Simulation summary

Formula & Space group & Case & Theory & Volume [Å³/atom] \\
\hline
PtPdZn intermetallic & I4mm & - & DFT (r2SCAN) & 14.4 \\
Co$_{2}$NiSi$_{3}$P$_{6}$ & C2 & +2.4% biaxial strain in the (010) plane & hybrid DFT (HSE06) & 16.6 \\
MgCdC$_{2}$N$_{4}$ & R$\bar{3}$m & 2 + 2 superlattice & DFT (r2SCAN) & 12.1 \\
BaLaAu$_{4}$ intermetallic & Cmmm & - & DFT (r2SCAN) & 26.5 \\
Mg$_{3}$ZnGa$_{2}$Al$_{3}$ intermetallic & P$\bar{6}$2m & - & DFT (PBEsol) & 17.9 \\
In$_{3}$P$_{2}$As & P3m1 & - & PET-OMAD-S (machine-learned potential) & 26.3 \\
Ga$_{4}$SiO$_{4}$ & I$\bar{4}$ & - & DFT (r2SCAN) & 15.5 \\
SnPbCd2SeTe3 & Pm & - & hybrid DFT (HSE06) & 34.4 \\